First-principles data

BeSnSb2 (I-42d) / HSE06 / calculated direct gap Eg^dir: 0.79 eV
NiAsO4 (#109) / r2SCAN+U / calculated direct gap Eg^dir: 0.45 eV